HSE06 on r2SCAN geometries gives an O atom (bonded to 2 In and 2 Zn; 3.12 Å from the defect) at an O vacancy (charge 0; the missing O was bonded to 2 In, 1 Ga and 1 Zn; nearest metals In at 1.4 Å, Ga at 1.7 Å, Zn at 2.5 Å, In at 2.5 Å and In at 3.7 Å) in amorphous mixed oxide of indium, gallium and zinc in the atomic proportions 3:1:1 (remark: such values missed their lab check; a learned potential made the glass) a quadrupole coupling C_Q of ¹⁷O of 2.49 MHz. r2SCAN predicts that an O vacancy (charge +1; the missing O was bonded to 1 Ga and 2 Zn; nearest metals Zn at 1.4 Å, Ga at 1.8 Å, Zn at 3.0 Å, Zn at 3.3 Å and Ga at 3.4 Å) in a-Ga-Zn-O (cation ratio Ga:Zn = 1:2) (remark: not checked against measurements; a learned potential made the glass; this form is never the stable one in HSE06) has a standard deviation of the whole ESR pattern from In, Ga and H hyperfine splittings of 75.4 mT, a standard deviation of the whole ESR pattern from In, Ga and H hyperfine splittings (without the nucleus that adds most) of 1.1 mT and a participation ratio of the spin (as a share of a cell of about 160 atoms) of 0.041. optB88-vdW//rev-vdW-DF2 gives the transfer of one hydrogen atom from adsorbed MoO(NH)Cl2 to the Mo/N-terminated β-Mo2N(001) surface to leave adsorbed MoONCl2 (remark: this method puts whole depositions too far uphill) a reaction energy (each species adsorbed separately) of 0.13 eV. LC-ωPBE-D3(BJ)/SMD//B3LYP-D4 gives the formation of GeH2(NH2)(SiH3) and SiH4 from NH3 and GeH2(SiH3)2 in aqueous solution (1 M in pure H2O, no dissociation, no explicit solvent waters) (remark: checked against only a few measurements) a Gibbs energy of reaction at 25 °C of 31.3 kJ/mol. r2SCAN+rVV10//rev-vdW-DF2 gives the reaction SiN(C(CH3)(NCH3))(CH3)* → Me-amd* + Si* on Ni(111) (Me-amd: N,N'-dimethylacetamidinate) (remark: the same calculation in rev-vdW-DF2 missed its lab check) an activation barrier from the adsorbed reactant of 0.36 eV. LDA predicts that zinc blende GaN with Zn on 25% of the cation sites and Ti on 25% of the cation sites (stress-free, one quasi-random Ga24Zn12Ti12N48 cell) (remark: not checked against measurements) has a lattice constant a of 4.492 Å. HSE06 predicts that oxygen vacancy near the a-HfO2/a-In3GaZn2O8 interface (site in the amorphous In3GaZn2O8 film, 2.8 Å off interface 2, bonds to 3 indium and 1 zinc) (remark: one site in one model) has a net spin moment (charge state +2) of 0.00 μB and a shortest distance across the vacancy, In-In (charge state +2) of 3.50 Å. harmonic transition-state theory on rev-vdW-DF2 predicts that the dissociation of adsorbed MoHO2Br into adsorbed MoO2Br and H on Mo(110) (remark: this method missed its lab check on barriers) has a log10 of the forward rate constant in s⁻¹ (200 °C) of 9.0, a log10 of the forward rate constant in s⁻¹ (300 °C) of 9.8, a log10 of the forward rate constant in s⁻¹ (400 °C) of 10.3 and a log10 of the backward rate constant in s⁻¹ (300 °C, per site at unit coverages) of 8.2.